[HfCl₃(OH)₃]2- + Cl- + H+ = [HfCl₄(OH)₂]2- + H₂O (aqueous)
functional: r2SCAN-D4/SMD//B3LYP-D4 with no outer waters and a literature proton hydration energy
remark: not checked against measurements, and ωB97M-V/SMD's mean absolute error on binding constants is 8.1 log units
log K at 25 °C: 9.9

[TiO(OH)₄]2- + H₄SiO₄ = [Ti(H₃SiO₄)(OH)₅]2- (aqueous), ligand, in any protonation state: silicate
functional: ωB97M-V/SMD//B3LYP-D4 with 12 explicit outer waters plus a DLPNO-CCSD(T) correction found without them
remark: not checked against measurements, and ωB97M-V/SMD's mean absolute error on binding constants is 1.8 log units
log K at 25 °C: 0.9

the aqueous equilibrium [SnCl2(OH)4]²⁻ + Cl⁻ + H⁺ ⇌ [SnCl3(OH)3]²⁻ + H2O
functional: ωB97M-V/SMD//B3LYP-D4 with 12 explicit outer waters plus a DLPNO-CCSD(T) correction found without them
remark: not checked against measurements, and ωB97M-V/SMD's mean absolute error on binding constants is 1.8 log units
log K at 25 °C: 5.0

TaO(OH)₃(H₂O)₂(aq) + H⁺ + HCO₃⁻ = Ta(HCO₃)(OH)₄(H₂O)(aq) + H₂O, ligand, in any protonation state: carbonate
functional: ωB97M-V/SMD//B3LYP-D4 with 12 explicit outer waters
remark: not checked against measurements, and ωB97M-V/SMD's mean absolute error on binding constants is 1.8 log units
log K at 25 °C: 6.4
standard Gibbs free energy of reaction at 25 °C: -36.3 kJ/mol

the aqueous equilibrium [MoO2(OH)2(H2O)] + Cl⁻ + H⁺ ⇌ [MoO2Cl(OH)(H2O)2]
functional: DLPNO-CCSD(T)/CBS//B3LYP-D4 plus ωB97M-V/SMD solvation with no outer waters and a literature proton hydration energy
remark: not checked against measurements, and ωB97M-V/SMD's mean absolute error on binding constants is 8.1 log units
log K at 25 °C: 7.7

[TaF₂(OH)₃(H₂O)](aq) + HF(aq) = [TaF₃(OH)₂(H₂O)](aq) + H₂O
functional: PBE0-D3(BJ)/SMD//B3LYP-D4 with no outer waters
remark: not checked against measurements, and ωB97M-V/SMD's mean absolute error on binding constants is 8.1 log units
log K at 25 °C: 5.8

aqueous conversion of [WO₂(OH)₂(H₂O)₂] and C₃H₆O₃ into [WO(C₃H₄O₃)(OH)₂(H₂O)] with elimination of 2 H₂O, ligand, in any protonation state: L-lactate
functional: ωB97M-V/SMD//B3LYP-D4 with no outer waters
remark: not checked against measurements, and ωB97M-V/SMD's mean absolute error on binding constants is 8.1 log units
log K at 25 °C: 4.4
standard Gibbs free energy of reaction at 25 °C: -25.3 kJ/mol

[TaO(C₂H₄NO₂)(OH)₂(H₂O)](aq) + C₂H₅NO₂(aq) = [TaO(C₂H₄NO₂)₂(OH)(H₂O)](aq) + H₂O, ligand, in any protonation state: glycinate
functional: ωB97M-V/SMD//B3LYP-D4 with 12 explicit outer waters plus a DLPNO-CCSD(T) correction found without them
remark: not checked against measurements, and ωB97M-V/SMD's mean absolute error on binding constants is 1.8 log units
log K at 25 °C: 0.3

solution-phase exchange [Ge(OH)₅]⁻ + H₄SiO₄ ⇄ [Ge(H₃SiO₄)(OH)₄]⁻ + H₂O (solvent: water), ligand, in any protonation state: silicate
functional: LC-ωPBE-D3(BJ)/SMD//B3LYP-D4 with no outer waters
remark: not checked against measurements, and ωB97M-V/SMD's mean absolute error on binding constants is 8.1 log units
log K at 25 °C: 2.9

aqueous conversion of [TaO(OH)₃(H₂O)₂] and C₆H₆O₂ into [Ta(C₆H₄O₂)(OH)₃(H₂O)] with elimination of 2 H₂O, ligand, in any protonation state: catecholate
functional: LC-ωPBE-D3(BJ)/SMD//B3LYP-D4 with no outer waters
remark: not checked against measurements, and ωB97M-V/SMD's mean absolute error on binding constants is 8.1 log units
log K at 25 °C: 9.3

aqueous equilibrium [B(OH)4]⁻ + C3H4O4 ⇌ [B(C3H2O4)(OH)2]⁻ + 2 H2O, ligand, in any protonation state: malonate
functional: DLPNO-CCSD(T)/CBS//B3LYP-D4 plus ωB97M-V/SMD solvation with no outer waters
remark: not checked against measurements, and ωB97M-V/SMD's mean absolute error on binding constants is 8.1 log units
log K at 25 °C: 12.1

aqueous conversion of [Ti(OH)₄(H₂O)₂] and C₅H₉NO₂ into [Ti(C₅H₈NO₂)(OH)₃(H₂O)] with elimination of 2 H₂O, ligand, in any protonation state: L-prolinate
functional: PBE0-D3(BJ)/SMD//B3LYP-D4 with no outer waters
remark: not checked against measurements, and ωB97M-V/SMD's mean absolute error on binding constants is 8.1 log units
log K at 25 °C: 7.3

[MoO₂(OH)₂(H₂O)](aq) + C₇H₆O₃(aq) = [MoO₂(C₇H₅O₃)(OH)(H₂O)](aq) + H₂O, ligand, in any protonation state: salicylate
functional: LC-ωPBE-D3(BJ)/SMD//B3LYP-D4 with no outer waters
remark: not checked against measurements, and ωB97M-V/SMD's mean absolute error on binding constants is 8.1 log units
log K at 25 °C: 0.7

[Si(OH)₄](aq) + C₉H₇NO(aq) = [Si(C₉H₆NO)(OH)₃](aq) + H₂O, ligand, in any protonation state: 8-hydroxyquinolinate
functional: PBE0-D3(BJ)/SMD//B3LYP-D4 with 12 explicit outer waters
remark: not checked against measurements, and ωB97M-V/SMD's mean absolute error on binding constants is 1.8 log units
log K at 25 °C: -3.4

the aqueous equilibrium [Ge(OH)4] + C4H6O6 ⇌ [Ge(C4H4O6)(OH)2(H2O)] + H2O, ligand, in any protonation state: L-tartrate
functional: r2SCAN-D4/SMD//B3LYP-D4 with no outer waters
remark: not checked against measurements, and ωB97M-V/SMD's mean absolute error on binding constants is 8.1 log units
log K at 25 °C: 0.1

the aqueous equilibrium [Zr(OH)4(H2O)2] + C2F3O2⁻ + H⁺ ⇌ [Zr(C2F3O2)(OH)3(H2O)2] + H2O, ligand, in any protonation state: trifluoroacetate
functional: ωB97M-V/C-PCM//B3LYP-D4 with no outer waters and a literature proton hydration energy
remark: not checked against measurements, and ωB97M-V/SMD's mean absolute error on binding constants is 8.1 log units
log K at 25 °C: 6.1

the aqueous equilibrium [TaO(OH)3(H2O)2] + CH2O2 ⇌ [Ta(CHO2)(OH)4(H2O)] + H2O, ligand, in any protonation state: formate
functional: r2SCAN-D4/SMD//B3LYP-D4 with 12 explicit outer waters
remark: not checked against measurements, and ωB97M-V/SMD's mean absolute error on binding constants is 1.8 log units
log K at 25 °C: 4.0

ligand exchange between [SiO₂(OH)₂]²⁻ and C₆H₆O in water (yielding [SiO₂(C₆H₅O)(OH)]²⁻ + H₂O), ligand, in any protonation state: phenolate
functional: ωB97M-V/C-PCM//B3LYP-D4 with no outer waters
remark: not checked against measurements, and ωB97M-V/SMD's mean absolute error on binding constants is 8.1 log units
log K at 25 °C: -0.2

the aqueous equilibrium [MoO2(C6H5O2)(OH)(H2O)] + C6H6O2 ⇌ [MoO2(C6H5O2)2] + 2 H2O, ligand, in any protonation state: catecholate
functional: LC-ωPBE-D3(BJ)/SMD//B3LYP-D4 with no outer waters
remark: not checked against measurements, and ωB97M-V/SMD's mean absolute error on binding constants is 8.1 log units
log K at 25 °C: 1.2

[WO₄]2- + H₄SiO₄ = [WO₃(H₂SiO₄)(H₂O)]2- (aqueous), ligand, in any protonation state: silicate
functional: r2SCAN-D4/SMD//B3LYP-D4 with 12 explicit outer waters
remark: not checked against measurements, and ωB97M-V/SMD's mean absolute error on binding constants is 1.8 log units
log K at 25 °C: -9.0

[B(OH)₃](aq) + HF(aq) = [BF(OH)₂](aq) + H₂O
functional: ωB97M-V/C-PCM//B3LYP-D4 with no outer waters
remark: not checked against measurements, and ωB97M-V/SMD's mean absolute error on binding constants is 8.1 log units
log K at 25 °C: 1.8

[TiO(OH)₄]²⁻(aq) + C₆H₆O₂(aq) ⇌ [TiO(C₆H₄O₂)(OH)₂]²⁻(aq) + 2 H₂O, ligand, in any protonation state: catecholate
functional: PBE0-D3(BJ)/SMD//B3LYP-D4 with 12 explicit outer waters
remark: not checked against measurements, and ωB97M-V/SMD's mean absolute error on binding constants is 1.8 log units
log K at 25 °C: 10.0

NbO(OH)₃(H₂O)₂(aq) + H⁺ + NO₃⁻ = NbO(NO₃)(OH)₂(H₂O)₂(aq) + H₂O, ligand, in any protonation state: nitrate
functional: PBE0-D3(BJ)/SMD//B3LYP-D4 with no outer waters and a literature proton hydration energy
remark: not checked against measurements, and ωB97M-V/SMD's mean absolute error on binding constants is 8.1 log units
log K at 25 °C: 2.4

reaction of [TaO(OH)₄(H₂O)]⁻ with Cl⁻ and H⁺ in water to give [TaOCl(OH)₃(H₂O)]⁻ and H₂O
functional: DLPNO-CCSD(T)/CBS//B3LYP-D4 plus ωB97M-V/SMD solvation with no outer waters and a literature proton hydration energy
remark: not checked against measurements, and ωB97M-V/SMD's mean absolute error on binding constants is 8.1 log units
log K at 25 °C: 12.0

[TiF₂(OH)₂(H₂O)₂](aq) + HF(aq) = [TiF₃(OH)(H₂O)₂](aq) + H₂O
functional: ωB97M-V/SMD//B3LYP-D4 with 12 explicit outer waters plus a DLPNO-CCSD(T) correction found without them
remark: not checked against measurements, and ωB97M-V/SMD's mean absolute error on binding constants is 1.8 log units
log K at 25 °C: 3.2

displacement of 3 H₂O from [Hf(OH)₂(H₂O)₆]²⁺(aq) by C₂H₅NO₂(aq) to form [Hf(C₂H₅NO₂)(OH)₂(H₂O)₃]²⁺(aq), ligand, in any protonation state: glycinate
functional: r2SCAN-D4/SMD//B3LYP-D4 with 12 explicit outer waters
remark: not checked against measurements, and ωB97M-V/SMD's mean absolute error on binding constants is 1.8 log units
log K at 25 °C: 5.0

aqueous equilibrium [TeO(OH)5]⁻ + C2H2O4 ⇌ [TeO(C2O4)(OH)3]⁻ + 2 H2O, ligand, in any protonation state: oxalate
functional: DLPNO-CCSD(T)/CBS//B3LYP-D4 plus ωB97M-V/SMD solvation with no outer waters
remark: not checked against measurements, and ωB97M-V/SMD's mean absolute error on binding constants is 8.1 log units
log K at 25 °C: 7.0

aqueous conversion of [Ti(OH)₄(H₂O)₂] and C₄H₆O₄ into [Ti(C₄H₅O₄)(OH)₃(H₂O)] with elimination of 2 H₂O, ligand, in any protonation state: succinate
functional: ωB97M-V/SMD//B3LYP-D4 with 12 explicit outer waters
remark: not checked against measurements, and ωB97M-V/SMD's mean absolute error on binding constants is 1.8 log units
log K at 25 °C: 6.2
standard Gibbs free energy of reaction at 25 °C: -35.3 kJ/mol

solution-phase exchange [Si(C₂O₄)(OH)₃]⁻ + C₂H₂O₄ ⇄ [Si(C₂O₄)₂(OH)(H₂O)]⁻ + H₂O (solvent: water), ligand, in any protonation state: oxalate
functional: ωB97M-V/C-PCM//B3LYP-D4 with no outer waters
remark: not checked against measurements, and ωB97M-V/SMD's mean absolute error on binding constants is 8.1 log units
log K at 25 °C: 3.4

the aqueous equilibrium [Ge(OH)4] + C2H4O3 ⇌ [Ge(C2H2O3)(OH)2(H2O)] + H2O, ligand, in any protonation state: glycolate
functional: ωB97M-V/SMD//B3LYP-D4 with 12 explicit outer waters plus a DLPNO-CCSD(T) correction found without them
remark: not checked against measurements, and ωB97M-V/SMD's mean absolute error on binding constants is 1.8 log units
log K at 25 °C: 3.2

[RuO(OH)₄](aq) + H₂O₂(aq) = [RuO(O₂)(OH)₂(H₂O)](aq) + H₂O, ligand, in any protonation state: peroxide
functional: PBE0-D3(BJ)/SMD//B3LYP-D4 with no outer waters
remark: not checked against measurements, and ωB97M-V/SMD's mean absolute error on binding constants is 8.1 log units; a ligand is largely a radical, so the oxidation state is only formal
log K at 25 °C: 3.9

aqueous equilibrium [TaO(OH)3(H2O)2] + HSO3⁻ + H⁺ ⇌ [Ta(SO3)(OH)3(H2O)] + 2 H2O, ligand, in any protonation state: sulfite
functional: ωB97M-V/SMD//B3LYP-D4 with 12 explicit outer waters plus a DLPNO-CCSD(T) correction found without them
remark: not checked against measurements, and ωB97M-V/SMD's mean absolute error on binding constants is 1.8 log units
log K at 25 °C: 3.7